At the r²SCAN+rVV10 level, AlKTe2 (space group C2/c, monoclinic) shows a cell volume per atom of 35.1 Å³ per atom.

According to r2SCAN, H2PdRh (space group R-3m, rhombohedral) has a cell volume per atom of 8.4 Å³ per atom.

At the r²SCAN+rVV10 level, Na2InSn (space group Pmmm) shows a cell volume per atom of 25.3 Å³ per atom.

According to r²SCAN+rVV10, Cu2Pd2SnZn3 (space group R-3m, rhombohedral) has a cell volume per atom of 14.2 Å³ per atom.